First-principles data

When BaGeAs2 [I-42d] is calculated with r2SCAN and r2SCAN+rVV10, the εs is 18.2.
We ran r2SCAN + SOC on tetragonal Rh2UO6 [P42/mnm, tetragonal] (remark: The undoped crystal's own electrons and holes change the coefficient by 10 μV/K or more up to 10¹⁹ per cm³ at 600 K and up to 10²⁰ at 900 K, and the second set's often at heavier doping and lower temperature too. Those values hang on the gap, and on giving electrons and holes the same relaxation time. r2SCAN usually makes a gap too narrow. HSE06 gives these bands a gap of 1.95 eV) and found that its thermoelectric power of the undoped crystal parallel to the a axis at 300 K is 635 uV/K, its thermoelectric power of the undoped crystal parallel to the a axis at 600 K is 419 uV/K, its thermoelectric power of the undoped crystal parallel to the a axis at 900 K is 323 uV/K, its Seebeck coefficient Sc of the undoped material at 300 K is 934 uV/K, its Seebeck coefficient Sc of the undoped material at 600 K is 513 uV/K and its Seebeck coefficient Sc of the undoped material at 900 K is 362 uV/K.
We ran r2SCAN on LaY3O6 [C2] and found that its stiffness matrix element C44 is 64.3 GPa, its stiffness matrix element C55 is 47.7 GPa, its stiffness matrix element C66 is 65.3 GPa, its stiffness matrix element C15 is 1.6 GPa, its stiffness matrix element C25 is 0.9 GPa and its stiffness matrix element C35 is 1.4 GPa.
When hole carriers in orthorhombic AlSiP3 [Pnma, orthorhombic] is calculated with HSE06 + SOC, the thermopower at 600 K for a doping level of 1e+18 cm⁻³ is 584 uV/K, the thermopower at 600 K for a doping level of 1e+19 cm⁻³ is 386 uV/K, the thermopower at 600 K for a doping level of 1e+20 cm⁻³ is 194 uV/K and the thermopower at 600 K for a doping level of 1e+21 cm⁻³ is 36 uV/K.
We ran HSE06 + SOC on electron transport in rhombohedral CaZn(CO3)2 [R-3, rhombohedral] and found that its thermopower at 300 K for a doping level of 1e+18 cm⁻³ is -504 uV/K, its thermopower at 300 K for a doping level of 1e+19 cm⁻³ is -308 uV/K, its thermopower at 300 K for a doping level of 1e+20 cm⁻³ is -131 uV/K and its thermopower at 300 K for a doping level of 1e+21 cm⁻³ is -33 uV/K.
We ran r2SCAN+rVV10 on monoclinic BiTeSe [C2/m, monoclinic] and found that its highest lattice vibrational frequency is 199 1/cm.
We ran r2SCAN + SOC on hole carriers in hexagonal AgAuIn2O4 [P-6m2, hexagonal] (remark: The undoped crystal's own electrons and holes change the coefficient by 10 μV/K or more up to 10²⁰ per cm³ at 300 K, up to 10²¹ at 600 K and up to 10²¹ at 900 K, and the second set's often at heavier doping and lower temperature too. Those values hang on the overlap, and on giving electrons and holes the same relaxation time. r2SCAN can close a real gap. HSE06 gives these bands a gap of 0.59 eV) and found that its thermopower at 600 K for a doping level of 1e+18 cm⁻³ is 36 uV/K, its thermopower at 600 K for a doping level of 1e+19 cm⁻³ is 41 uV/K, its thermopower at 600 K for a doping level of 1e+20 cm⁻³ is 80 uV/K and its thermopower at 600 K for a doping level of 1e+21 cm⁻³ is 122 uV/K.
When ErCrO3 [Pnma] (at 600 K) is calculated with r2SCAN+U, the cutoff frequency for 50% of the phonon heat transport is 64 1/cm and the cutoff frequency for 90% of the phonon heat transport is 274 1/cm.